Relaxed structures from a DFT study of Sn on Si's site next to interstitial O in SiO2 (P3221)

They can include metastable forms and reference structures, such as a clean host or a free molecule. Learned potentials proposed many of the starting structures, and made any amorphous part.

A periodic cell (O97Si47Sn, charge +2, net moment 2 μB), relaxed in HSE06:
145
Lattice="-12.4556 4.3147 0 -2.4911 -12.9442 0 7.4733 4.3147 10.9336" pbc="T T T"
Si -6.153 -10.683 0.013
Si -8.556 -6.379 0.03
Si -11.235 -2.199 0.005
Si -8.604 2.197 0.027
O -12.287 2.492 0.648
O -4.707 -10.435 0.692
O -7.124 -6.059 0.687
O -2.315 -6.01 0.675
O -11.803 -5.898 0.749
O -4.822 -1.899 0.741
O -7.211 2.446 0.754
Sn -13.483 -5.034 0.851
O -9.968 -1.904 0.921
O -12.449 -2.883 0.963
O -7.38 -2.478 1.039
O -9.774 1.814 1.047
O -2.311 -2.626 1.109
O -9.507 -6.912 1.23
O -4.699 -6.803 1.186
O -4.7 1.805 1.159
O -2.198 -10.789 1.413
Si -1.278 -6.525 1.756
Si -3.715 -2.292 1.841
Si -11.195 2.073 1.762
Si -3.737 -10.79 1.922
Si -10.917 -6.597 1.924
Si -6.143 -6.547 1.87
Si -8.718 -2.269 1.893
Si -6.123 2.027 1.875
O -1.802 -8.035 2.341
O -11.628 -7.936 2.453
O -6.65 -7.916 2.542
O -11.638 0.7 2.479
O -9.054 -3.651 2.647
O -6.599 0.666 2.587
O -1.626 0.735 2.553
O -4.163 -3.608 2.657
O 1.389 -1.05 2.833
O -0.927 -5.519 2.913
O -8.548 -1.069 2.949
O -3.527 -1.064 2.866
O -6.036 -5.412 3.01
O -6.024 3.214 2.958
O -3.816 -9.612 3.052
O -10.839 -5.528 3.132
Si -0.043 -4.335 3.626
Si -2.588 -0.004 3.624
Si -10.124 4.352 3.558
Si -7.582 -8.622 3.657
Si -2.743 -8.608 3.672
Si -5.155 -4.278 3.735
Si -7.606 0.022 3.673
Si -9.955 -4.343 3.786
O 1.402 1.175 4.223
O -3.426 -7.302 4.253
O -1.043 -3.293 4.32
O -8.547 1.161 4.312
O -8.528 -7.519 4.358
O -10.969 -3.258 4.41
O -6.124 -3.177 4.397
O -3.512 1.089 4.357
O -1.707 -9.286 4.675
O 0.909 -5.026 4.712
O -1.645 -0.747 4.699
O -9.253 3.663 4.714
O -6.734 -0.669 4.84
O -4.145 3.629 4.77
O -9.012 -4.976 4.925
O -4.278 -4.94 4.929
Si -1.153 -2.1 5.408
Si -8.684 2.333 5.414
Si 1.279 2.274 5.392
Si -8.654 -6.426 5.534
Si 1.34 -6.375 5.484
Si -3.678 -6.309 5.508
Si -6.214 -2.023 5.523
Si -3.696 2.245 5.466
O -7.241 2.704 6.035
O 0.267 -1.849 6.114
O 2.698 2.533 6.095
O -9.712 -1.8 6.224
O -4.75 -1.774 6.166
O -2.307 2.505 6.24
O -7.236 -6.288 6.289
O -2.292 -6.024 6.258
O -4.71 -7.012 6.54
O -2.236 -2.547 6.518
O -4.817 1.773 6.525
O 0.203 1.816 6.493
O 0.217 -6.785 6.559
O 2.769 -2.466 6.587
O -7.288 6.073 6.592
O -7.21 -2.484 6.712
Si -3.63 -2.217 7.219
Si -6.254 2.11 7.16
Si 3.732 2.072 7.249
Si -6.114 -6.798 7.297
Si -1.176 -6.539 7.314
Si 1.323 -2.26 7.266
Si -1.178 2.043 7.291
Si -8.668 -2.244 7.364
O -6.932 0.771 7.738
O -4.117 -3.611 7.935
O -1.661 -7.926 7.968
O 0.862 -3.635 7.976
O -1.592 0.66 8.011
O 3.219 0.734 7.979
O 3.335 -7.937 8.071
O -4.066 4.845 8.118
O 3.852 3.269 8.324
O -5.871 -5.588 8.389
O -3.469 -1.137 8.388
O 1.383 -1.096 8.384
O -6.08 3.164 8.373
O -1.006 3.189 8.415
O -1.029 -5.41 8.453
O 3.88 -5.418 8.508
Si -4.795 -4.587 8.932
Si -7.693 0.146 9.005
Si 2.308 -8.642 9.104
Si -0.057 -4.306 9.119
Si -2.525 -0.049 9.112
Si 2.276 0.043 9.086
Si -5.15 4.215 9.145
Si -0.077 4.312 9.096
O 1.407 -7.527 9.829
O -6.012 -3.306 9.75
O -0.987 -3.195 9.822
O 3.83 -3.104 9.78
O -3.503 1.05 9.785
O 1.318 1.14 9.768
O -6.075 5.362 9.781
O -1.04 5.42 9.785
O -6.528 -0.346 10.009
O -4.016 -5.006 10.225
O 0.866 -4.995 10.245
O -7.095 -3.611 10.16
O 5.677 3.529 10.219
O 0.855 3.673 10.241
O -1.655 -0.721 10.284
O 3.198 -0.604 10.253
O -4.358 3.482 10.358
Si 3.703 -1.968 10.913
Si 6.201 2.178 10.916
Si 1.238 2.262 10.924

A periodic cell (O97Si47Sn, charge +1, net moment 1 μB), relaxed in HSE06:
145
Lattice="-12.4556 4.3147 0 -2.4911 -12.9442 0 7.4733 4.3147 10.9336" pbc="T T T"
Si -6.17 -10.665 0.001
Si -8.605 -6.36 0.028
Si -8.667 2.208 0.015
O -4.753 -10.413 0.736
O -2.334 -6.05 0.659
O -7.189 -6.047 0.723
Sn -13.597 -5.355 0.715
O -4.794 -1.874 0.696
O -12.27 2.493 0.681
O -7.258 2.465 0.728
O -9.84 -1.85 0.823
O -12.341 -2.664 1.009
O -4.742 -6.795 1.147
O -11.761 -5.46 1.131
O -2.3 -2.594 1.079
O -7.308 -2.519 1.071
O -9.777 1.766 1.09
O -4.747 1.821 1.115
O -9.607 -6.888 1.186
O -2.286 -11.028 1.41
Si -1.262 -6.575 1.722
Si -3.716 -2.317 1.808
Si -11.203 2.033 1.794
Si -6.166 2.046 1.836
Si -3.801 -10.864 1.948
Si -6.168 -6.554 1.861
Si -8.683 -2.275 1.866
Si -10.917 -6.505 2.032
O -1.768 -8.118 2.251
O -11.75 -7.838 2.395
O -6.653 -7.941 2.517
O 0.758 -3.65 2.497
O -6.613 0.675 2.548
O -9.092 -3.651 2.604
O -4.178 -3.66 2.574
O -1.757 0.689 2.582
O -1.036 -5.561 2.937
O -3.591 -1.141 2.906
O 1.398 -1.093 2.872
O -6.058 3.226 2.93
O -6.044 -5.439 3.021
O -8.514 -1.101 2.958
O -3.758 -9.672 3.058
O -10.622 -5.679 3.38
Si -10.129 4.353 3.541
Si -7.593 -8.631 3.636
Si -2.666 -8.635 3.605
Si -0.109 -4.402 3.628
Si -5.125 -4.31 3.71
Si -2.673 -0.07 3.671
Si -7.574 0.008 3.659
Si -9.845 -4.345 3.848
O -3.366 -7.342 4.206
O -8.51 -7.507 4.337
O -8.503 1.137 4.333
O 1.398 1.12 4.289
O -1.066 -3.342 4.367
O -6.062 -3.195 4.398
O -3.592 1.018 4.417
O -10.874 -3.295 4.501
O -1.639 -9.304 4.635
O -9.156 3.674 4.623
O 0.875 -5.091 4.696
O -1.703 -0.803 4.725
O -4.162 3.586 4.73
O -6.656 -0.675 4.794
O -4.213 -4.977 4.87
O -8.802 -4.891 4.946
Si -1.179 -2.142 5.444
Si 1.302 2.275 5.405
Si -8.651 2.351 5.385
Si -8.571 -6.392 5.504
Si 1.372 -6.381 5.524
Si -3.614 -6.345 5.46
Si -6.164 -2.027 5.509
Si -3.715 2.228 5.476
O -7.225 2.736 6.041
O 0.248 -1.836 6.119
O 2.714 2.534 6.122
O -7.133 -6.332 6.206
O -2.221 -6.056 6.2
O -4.712 -1.784 6.173
O -2.303 2.495 6.203
O -9.701 -1.712 6.273
O -4.633 -7.045 6.505
O 2.763 -2.413 6.536
O 0.209 1.852 6.503
O 0.264 -6.812 6.61
O -2.227 -2.587 6.586
O -4.812 1.812 6.579
O -7.234 6.153 6.556
O -7.196 -2.439 6.681
Si 3.791 2.104 7.248
Si -6.257 2.153 7.19
Si -6.043 -6.822 7.255
Si -1.153 -6.536 7.316
Si -3.64 -2.264 7.271
Si 1.333 -2.218 7.252
Si -1.185 2.057 7.28
Si -8.629 -2.2 7.381
O -6.949 0.81 7.743
O -1.664 -7.897 8.006
O -4.162 -3.641 7.954
O 0.884 -3.584 7.987
O -1.605 0.675 7.997
O 3.306 0.757 7.988
O -4.054 4.804 8.016
O 3.358 -7.9 8.051
O 3.912 3.289 8.334
O -5.875 -5.643 8.353
O -1.012 -5.37 8.418
O -3.48 -1.127 8.398
O 1.425 -1.04 8.351
O -6.095 3.2 8.407
O -1.021 3.209 8.396
O 3.947 -5.406 8.56
Si -4.969 -4.52 8.994
Si -7.736 0.242 9.021
Si 2.365 -8.608 9.107
Si -0.054 -4.272 9.107
Si -2.549 -0.017 9.107
Si 2.317 0.089 9.074
Si -5.106 4.255 9.115
Si -0.107 4.327 9.105
O -6.163 -3.47 9.716
O 3.706 -3.003 9.681
O 1.336 1.191 9.718
O -6.013 5.424 9.748
O 1.435 -7.505 9.821
O -0.991 -3.176 9.824
O -3.504 1.097 9.777
O -1.088 5.408 9.792
O -6.614 -0.016 10.149
O -4.11 -5.029 10.228
O 0.869 -4.975 10.226
O -5.382 -2.547 10.204
O 5.74 3.588 10.227
O -1.663 -0.694 10.268
O 3.191 -0.539 10.287
O -4.245 3.569 10.294
O 0.811 3.681 10.262
Si 3.682 -1.938 10.899
Si -3.712 2.195 10.93
Si 6.24 2.219 10.904
Si 1.25 2.273 10.912

A periodic cell (O97Si47Sn), relaxed in HSE06:
145
Lattice="-12.4556 4.3147 0 -2.4911 -12.9442 0 7.4733 4.3147 10.9336" pbc="T T T"
Si -6.132 -10.693 0.018
Si -11.146 -2.125 0.006
Si -6.189 -2.051 0.003
Si -8.67 2.289 0.005
Si -8.591 -6.389 0.066
O -2.242 -6.114 0.613
O -4.69 -10.475 0.716
O -7.132 -6.08 0.68
O -9.732 -1.856 0.728
O -4.763 -1.843 0.721
O -12.23 2.505 0.689
O -7.242 2.552 0.706
O -4.685 -6.822 1.142
O -12.221 -2.551 1.12
O -7.243 -2.564 1.112
O -2.269 -2.537 1.095
O -9.726 1.791 1.119
O -4.734 1.849 1.133
O -11.797 -5.53 1.163
O -9.513 -6.848 1.32
O -2.224 -11.225 1.384
Si -6.116 -6.567 1.835
Si -1.21 -6.593 1.762
Si -8.65 -2.282 1.842
Si -3.684 -2.293 1.833
Si -11.159 2.053 1.804
Si -6.169 2.1 1.823
Si -3.707 -10.905 1.928
Si -10.881 -6.539 2.097
O -1.694 -7.977 2.436
O -11.662 -7.89 2.482
O -6.621 -7.936 2.522
O 0.818 -3.629 2.51
O -6.646 0.732 2.527
O -9.115 -3.635 2.593
O -4.135 -3.649 2.583
O -1.752 0.696 2.615
O -1.08 -5.433 2.885
O -8.498 -1.096 2.927
O -3.577 -1.131 2.948
O 1.416 -1.076 2.891
O -6.048 3.262 2.936
O -3.624 -9.704 3.003
O -6.012 -5.432 2.974
O -10.717 -5.611 3.391
Si -7.574 -8.601 3.643
Si -2.599 -8.616 3.606
Si -0.132 -4.341 3.601
Si -7.57 0.016 3.637
Si -10.113 4.345 3.599
Si -5.097 -4.321 3.696
Si -2.677 -0.034 3.705
Si -9.891 -4.3 3.838
O -8.492 -7.464 4.333
O -3.455 -7.43 4.26
O -1.05 -3.227 4.313
O 1.414 1.12 4.329
O -6.057 -3.213 4.362
O -8.513 1.107 4.357
O -3.62 1.058 4.417
O -10.915 -3.238 4.467
O -1.657 -9.299 4.725
O 0.795 -5.045 4.717
O -6.622 -0.681 4.74
O -9.177 3.637 4.7
O -1.735 -0.736 4.808
O -4.169 3.615 4.759
O -4.217 -5.009 4.866
O -8.854 -4.864 4.936
Si -8.679 2.297 5.433
Si 1.289 2.276 5.447
Si -8.574 -6.352 5.507
Si -3.652 -6.394 5.469
Si 1.312 -6.345 5.506
Si -1.199 -2.105 5.462
Si -6.176 -2.045 5.471
Si -3.72 2.251 5.498
O -7.264 2.652 6.121
O -7.144 -6.254 6.217
O -2.262 -6.096 6.226
O -4.745 -1.831 6.176
O 0.215 -1.809 6.174
O -9.749 -1.684 6.233
O -2.305 2.482 6.227
O 2.708 2.513 6.167
O -4.681 -7.083 6.503
O 0.235 -6.812 6.606
O -2.254 -2.638 6.556
O 2.716 -2.484 6.558
O -7.265 -2.447 6.592
O -4.813 1.828 6.602
O 0.207 1.827 6.553
O -7.231 6.157 6.553
Si -6.071 -6.818 7.263
Si -1.18 -6.559 7.328
Si -3.661 -2.318 7.268
Si -8.682 -2.218 7.318
Si 1.302 -2.23 7.29
Si -6.254 2.102 7.251
Si -1.192 2.059 7.317
Si 3.798 2.071 7.268
O -6.852 0.724 7.828
O -4.146 4.787 7.948
O -1.642 -7.93 8.034
O 3.276 -7.912 7.982
O -4.158 -3.672 7.986
O 0.823 -3.581 8.025
O 3.342 0.705 7.993
O -1.608 0.693 8.063
O -3.469 -1.122 8.328
O -5.834 -5.72 8.394
O -1.025 -5.407 8.445
O 1.448 -1.059 8.39
O -1.04 3.232 8.417
O 3.911 3.23 8.383
O 3.889 -5.432 8.499
O -6.122 3.16 8.462
Si -5.115 -4.446 9.03
Si -7.739 0.156 9.046
Si 2.368 -8.634 9.102
Si -0.075 -4.313 9.147
Si -2.57 -0.052 9.127
Si 2.364 0.057 9.103
Si -5.107 4.228 9.119
Si -0.114 4.335 9.137
O -6.329 -3.481 9.473
O 3.754 -3.025 9.664
O 1.407 1.182 9.746
O -3.535 1.033 9.826
O -5.994 5.392 9.794
O -1.052 5.461 9.806
O 1.44 -7.555 9.855
O -1.023 -3.262 9.915
O 0.909 -5.013 10.217
O -6.778 -0.314 10.248
O -4.17 3.55 10.236
O 5.802 3.586 10.191
O -4.212 -4.969 10.269
O -1.662 -0.753 10.264
O 3.248 -0.575 10.302
O 0.787 3.656 10.294
Sn -6.241 -2.068 10.763
O -4.291 -1.996 10.854
Si 3.763 -1.979 10.903
Si 6.282 2.229 10.911

A periodic cell (O97Si47Sn, charge +2, net moment 2 μB), relaxed in DD-r2SCAN (41.7% exact exchange):
145
Lattice="-12.2604 4.2471 0 -2.4521 -12.7414 0 7.3562 4.2471 10.7833" pbc="T T T"
Si -6.034 -10.508 0.015
Si -8.4 -6.272 0.026
Si -11.053 -2.166 0.006
Si -8.437 2.186 0.028
O -4.571 -10.291 0.637
O -6.96 -5.98 0.644
O -2.243 -5.925 0.617
O -12.023 2.461 0.595
O -11.574 -5.826 0.717
O -4.682 -1.858 0.678
O -7.027 2.41 0.7
Sn -13.231 -4.961 0.857
O -9.765 -1.895 0.874
O -12.231 -2.86 0.981
O -2.209 -2.568 1.131
O -7.198 -2.444 1.069
O -9.55 1.774 1.082
O -9.304 -6.821 1.241
O -4.577 -6.719 1.193
O -4.562 1.765 1.189
O -2.11 -10.648 1.421
Si -1.264 -6.433 1.735
Si -10.988 2.015 1.737
Si -6.025 -6.482 1.842
Si -3.633 -2.277 1.809
Si -3.646 -10.666 1.883
Si -10.724 -6.534 1.892
Si -8.557 -2.272 1.871
Si -6.001 1.965 1.852
O -1.798 -7.924 2.303
O -11.445 -7.863 2.394
O -11.467 0.643 2.403
O -6.556 -7.846 2.474
O -6.519 0.608 2.512
O -1.611 0.667 2.481
O -8.915 -3.659 2.577
O -4.115 -3.603 2.562
O 1.358 -1.081 2.838
O -0.954 -5.445 2.9
O -3.496 -1.096 2.878
O -3.761 -9.514 3.019
O -5.954 -5.38 3
O -8.434 -1.108 2.956
O -5.943 3.114 2.961
O -10.699 -5.481 3.103
Si -9.973 4.274 3.517
Si -7.482 -8.492 3.611
Si -2.73 -8.481 3.626
Si -0.072 -4.255 3.569
Si -7.504 0.009 3.625
Si -2.572 -0.004 3.579
Si -9.827 -4.289 3.726
Si -5.084 -4.223 3.673
O 1.373 1.179 4.144
O -3.435 -7.193 4.188
O -1.048 -3.177 4.208
O -3.484 1.122 4.248
O -8.43 1.162 4.228
O -8.415 -7.365 4.262
O -10.824 -3.17 4.286
O -6.035 -3.105 4.301
O -1.694 -9.115 4.64
O 0.852 -4.909 4.684
O -1.65 -0.68 4.698
O -9.106 3.636 4.69
O -6.631 -0.631 4.804
O -4.099 3.618 4.755
O -8.914 -4.873 4.897
O -4.201 -4.832 4.874
Si -1.119 -2.039 5.338
Si -8.527 2.305 5.347
Si 1.284 2.254 5.323
Si 1.335 -6.259 5.391
Si -3.597 -6.191 5.436
Si -6.092 -1.984 5.445
Si -3.617 2.231 5.392
Si -8.504 -6.313 5.462
O -7.073 2.639 5.929
O -4.624 -1.759 6.05
O 0.314 -1.82 5.995
O 2.716 2.494 5.978
O -2.175 -5.943 6.102
O -9.498 -1.772 6.061
O -2.207 2.465 6.106
O -7.071 -6.185 6.162
O -4.575 -6.854 6.526
O 0.289 -6.7 6.513
O -2.143 -2.527 6.468
O 2.773 -2.432 6.536
O -4.68 1.735 6.481
O 0.264 1.783 6.455
O -7.119 5.956 6.549
O -7.049 -2.463 6.646
Si -3.552 -2.227 7.124
Si -6.131 2.04 7.071
Si -6.007 -6.693 7.216
Si -1.129 -6.47 7.202
Si 1.317 -2.253 7.169
Si -8.523 -2.234 7.236
Si -1.138 1.985 7.194
Si 3.691 1.999 7.152
O -6.814 0.705 7.613
O -1.652 -7.851 7.809
O -4.068 -3.619 7.786
O 0.834 -3.63 7.83
O 3.144 0.66 7.823
O 3.24 -7.85 7.899
O -1.591 0.606 7.867
O -4.017 4.734 7.979
O -5.837 -5.515 8.338
O -3.428 -1.184 8.316
O 1.328 -1.126 8.308
O -6.006 3.07 8.294
O -1.016 3.1 8.339
O 3.769 3.152 8.26
O -1.029 -5.377 8.364
O 3.792 -5.369 8.392
Si -4.754 -4.514 8.837
Si -7.602 0.132 8.873
Si 2.248 -8.516 8.974
Si -0.075 -4.254 8.992
Si -2.504 -0.067 8.989
Si 2.211 0.034 8.959
Si -5.087 4.141 9.024
Si -0.096 4.245 8.964
O -5.913 -3.204 9.615
O -0.992 -3.122 9.65
O 3.731 -3.023 9.588
O -3.48 1.038 9.623
O 1.28 1.163 9.594
O -5.991 5.307 9.622
O -1.034 5.382 9.61
O 1.36 -7.386 9.661
O -7.046 -3.409 9.87
O -6.484 -0.324 9.918
O -3.973 -4.891 10.127
O 0.837 -4.891 10.14
O 3.119 -0.563 10.145
O 5.598 3.519 10.1
O 0.823 3.656 10.13
O -1.63 -0.68 10.175
O -4.305 3.443 10.248
Si 3.649 -1.929 10.75
Si 6.138 2.172 10.764
Si 1.244 2.25 10.769

A periodic cell (O97Si47Sn, charge +1, net moment 1 μB), relaxed in DD-r2SCAN (41.7% exact exchange):
145
Lattice="-12.2604 4.2471 0 -2.4521 -12.7414 0 7.3562 4.2471 10.7833" pbc="T T T"
Si -6.056 -10.481 0.015
Si -8.45 -6.241 0.033
Si -8.511 2.203 0.018
O -2.267 -5.935 0.628
O -12.017 2.442 0.635
O -4.625 -10.258 0.701
O -7.019 -5.955 0.676
Sn -13.356 -5.245 0.722
O -4.667 -1.833 0.653
O -7.086 2.443 0.675
O -9.644 -1.824 0.778
O -12.122 -2.626 1.025
O -11.531 -5.401 1.079
O -2.212 -2.555 1.103
O -7.14 -2.477 1.103
O -9.559 1.735 1.127
O -9.39 -6.784 1.219
O -4.619 -6.709 1.163
O -4.621 1.785 1.153
O -2.198 -10.858 1.421
Si -1.239 -6.468 1.708
Si -6.053 -6.481 1.837
Si -8.534 -2.266 1.846
Si -3.64 -2.301 1.785
Si -10.999 1.982 1.776
Si -6.057 1.993 1.815
Si -3.712 -10.727 1.92
Si -10.723 -6.427 2.011
O -1.749 -8 2.217
O -11.559 -7.749 2.346
O 0.746 -3.627 2.446
O -6.569 -7.86 2.451
O -8.966 -3.645 2.536
O -4.134 -3.644 2.503
O -6.549 0.626 2.473
O -1.73 0.631 2.523
O -1.04 -5.487 2.934
O -3.552 -1.165 2.91
O 1.361 -1.1 2.867
O -5.987 3.133 2.935
O -3.701 -9.558 3.039
O -5.964 -5.399 3.014
O -8.411 -1.13 2.966
O -10.505 -5.602 3.361
Si -9.986 4.292 3.501
Si -7.499 -8.495 3.592
Si -2.647 -8.495 3.566
Si -0.132 -4.315 3.591
Si -2.655 -0.064 3.63
Si -7.485 0.004 3.613
Si -5.065 -4.247 3.66
Si -9.726 -4.273 3.794
O -3.358 -7.206 4.127
O -8.401 -7.349 4.247
O -8.399 1.149 4.249
O 1.362 1.151 4.204
O -1.082 -3.227 4.264
O -5.988 -3.118 4.31
O -3.566 1.057 4.306
O -10.732 -3.19 4.391
O -1.626 -9.11 4.616
O -9.032 3.656 4.609
O 0.822 -4.955 4.696
O -1.716 -0.736 4.733
O -4.117 3.581 4.715
O -4.155 -4.865 4.834
O -6.564 -0.628 4.758
O -8.704 -4.781 4.911
Si -8.506 2.332 5.322
Si 1.303 2.269 5.343
Si -8.424 -6.272 5.433
Si -3.542 -6.225 5.391
Si -1.158 -2.081 5.384
Si -6.051 -1.976 5.434
Si -3.643 2.219 5.404
Si 1.362 -6.253 5.455
O -7.069 2.68 5.938
O 0.281 -1.806 6.011
O 2.725 2.504 6.018
O -6.97 -6.221 6.074
O -2.128 -5.966 6.074
O -4.591 -1.757 6.054
O -9.496 -1.682 6.149
O -2.216 2.453 6.082
O -4.511 -6.922 6.465
O -2.151 -2.566 6.542
O 2.759 -2.374 6.493
O -4.69 1.777 6.529
O 0.261 1.828 6.465
O -7.069 6.043 6.516
O 0.317 -6.713 6.572
O -7.035 -2.402 6.628
Si -6.144 2.088 7.099
Si -5.94 -6.735 7.158
Si -1.118 -6.461 7.22
Si -3.576 -2.258 7.18
Si 1.319 -2.205 7.165
Si -1.151 2.004 7.188
Si 3.751 2.042 7.161
Si -8.478 -2.182 7.282
O -6.844 0.751 7.615
O -4.14 -3.623 7.821
O 3.23 0.696 7.849
O -1.657 -7.821 7.857
O 3.285 -7.808 7.912
O 0.849 -3.573 7.853
O -1.596 0.624 7.861
O -4.026 4.686 7.861
O -5.827 -5.6 8.289
O -1.022 -5.332 8.346
O -3.445 -1.152 8.323
O 1.365 -1.06 8.283
O -6.029 3.105 8.332
O -1.038 3.124 8.325
O 3.837 3.187 8.275
O 3.859 -5.345 8.47
Si -4.944 -4.452 8.887
Si 4.621 -4.009 8.897
Si 2.311 -8.473 8.994
Si -0.08 -4.212 8.992
Si -2.529 -0.023 8.988
Si 2.25 0.086 8.957
Si -5.054 4.185 8.989
Si -0.131 4.261 8.983
O 3.628 -2.914 9.515
O -6.124 -3.392 9.56
O -3.476 1.105 9.614
O 1.295 1.215 9.559
O -5.943 5.371 9.582
O -1.088 5.371 9.624
O 1.391 -7.354 9.663
O -1.003 -3.094 9.66
O -5.342 -2.484 10.025
O -6.552 0.014 10.044
O -4.085 -4.91 10.128
O 0.833 -4.862 10.134
O 5.646 3.574 10.133
O -1.65 -0.647 10.168
O 3.11 -0.496 10.186
O -4.196 3.549 10.182
O 0.775 3.665 10.159
Si 3.632 -1.888 10.751
Si -3.647 2.178 10.779
Si 6.165 2.202 10.759
Si 1.248 2.264 10.769

A periodic cell (O97Si47Sn), relaxed in DD-r2SCAN (41.7% exact exchange):
145
Lattice="-12.2604 4.2471 0 -2.4521 -12.7414 0 7.3562 4.2471 10.7833" pbc="T T T"
Si -6.018 -10.5 0.02
Si -8.458 -6.262 0.059
O -6.993 -5.983 0.636
O -2.177 -6.002 0.585
O -11.986 2.458 0.639
O -7.083 2.53 0.642
O -4.571 -10.31 0.684
O -9.543 -1.836 0.668
O -4.642 -1.803 0.669
O -4.581 -6.725 1.143
O -11.614 -5.454 1.13
O -12 -2.514 1.135
O -7.085 -2.518 1.121
O -2.187 -2.503 1.108
O -9.519 1.767 1.137
O -4.618 1.816 1.148
O -9.341 -6.721 1.326
O -2.144 -11.036 1.399
Si -1.188 -6.507 1.743
Si -6.018 -6.492 1.8
Si -8.507 -2.272 1.804
Si -3.613 -2.28 1.799
Si -10.964 1.997 1.778
Si -6.067 2.047 1.783
Si -3.632 -10.761 1.908
Si -10.713 -6.447 2.078
O -6.548 -7.857 2.44
O -1.705 -7.883 2.377
O -11.496 -7.79 2.422
O -11.461 0.632 2.442
O -6.58 0.68 2.432
O -8.992 -3.626 2.511
O -4.095 -3.638 2.496
O -1.731 0.63 2.539
O -1.079 -5.386 2.888
O -3.543 -1.16 2.942
O -8.402 -1.12 2.913
O 1.373 -1.093 2.882
O -5.987 3.168 2.924
O -3.592 -9.597 3.007
O -5.942 -5.396 2.962
O -10.592 -5.532 3.369
Si -7.49 -8.47 3.583
Si -2.593 -8.481 3.567
Si -5.041 -4.262 3.633
Si -0.148 -4.269 3.554
Si -7.484 0.013 3.571
Si -9.98 4.281 3.552
Si -2.658 -0.038 3.65
Si -9.762 -4.226 3.777
O -8.394 -7.315 4.229
O -3.448 -7.291 4.187
O -1.057 -3.127 4.203
O 1.369 1.144 4.242
O -5.992 -3.136 4.252
O -8.41 1.124 4.252
O -3.585 1.086 4.302
O -10.755 -3.133 4.365
O -1.648 -9.107 4.699
O 0.761 -4.91 4.705
O -6.537 -0.634 4.687
O -9.052 3.622 4.671
O -4.13 3.602 4.721
O -4.161 -4.892 4.818
O -1.739 -0.685 4.787
O -8.737 -4.757 4.883
Si -3.573 -6.263 5.398
Si -8.422 -6.236 5.418
Si 1.317 -6.211 5.438
Si -1.169 -2.053 5.383
Si -6.063 -1.996 5.375
Si -3.647 2.24 5.41
Si -8.529 2.279 5.353
Si 1.287 2.269 5.379
O -4.614 -1.81 6.019
O 0.258 -1.78 6.046
O -7.098 2.602 5.99
O -6.972 -6.168 6.058
O -2.156 -5.991 6.083
O -9.534 -1.644 6.117
O -2.218 2.454 6.087
O 2.718 2.484 6.052
O -4.539 -6.93 6.487
O -2.168 -2.616 6.496
O -7.092 -2.41 6.528
O 2.722 -2.447 6.502
O -4.685 1.791 6.539
O 0.255 1.803 6.506
O -7.062 6.059 6.5
O 0.296 -6.704 6.563
Si -3.594 -2.314 7.148
Si -6.136 2.048 7.141
Si -5.967 -6.717 7.162
Si -1.139 -6.476 7.222
Si -8.513 -2.199 7.221
Si 1.295 -2.216 7.186
Si -1.164 2.012 7.209
Si 3.761 2.02 7.17
O -6.754 0.681 7.685
O 3.219 -7.82 7.836
O -4.134 -3.659 7.823
O 3.275 0.655 7.846
O -4.097 4.685 7.802
O -1.641 -7.844 7.872
O 0.788 -3.563 7.879
O -1.615 0.649 7.904
O -3.445 -1.143 8.222
O -5.834 -5.636 8.313
O 1.397 -1.074 8.303
O 3.841 3.142 8.307
O -1.058 3.15 8.331
O -1.032 -5.364 8.367
O 3.83 -5.377 8.419
O -6.046 3.083 8.358
Si -5.086 -4.367 8.9
Si -7.62 0.155 8.92
Si 2.32 -8.492 8.977
Si -0.101 -4.244 9.024
Si -2.565 -0.055 8.987
Si 2.305 0.055 8.973
Si -5.051 4.168 8.982
Si -0.137 4.27 9
O -6.244 -3.36 9.338
O 3.69 -2.951 9.509
O 1.368 1.199 9.577
O -5.926 5.347 9.613
O -1.058 5.413 9.63
O 1.404 -7.388 9.68
O -1.043 -3.174 9.743
O -3.523 1.041 9.651
O -4.186 -4.862 10.136
O 0.876 -4.887 10.117
O -1.655 -0.694 10.142
O -6.653 -0.267 10.118
O -4.13 3.53 10.12
O 5.702 3.577 10.091
O 3.179 -0.536 10.182
O 0.76 3.639 10.169
Sn -6.1 -1.991 10.646
O -4.163 -1.957 10.673
Si 3.715 -1.93 10.751
Si -3.616 2.17 10.78
Si 6.202 2.215 10.756
Si 1.28 2.255 10.778
Si -1.167 6.527 10.775
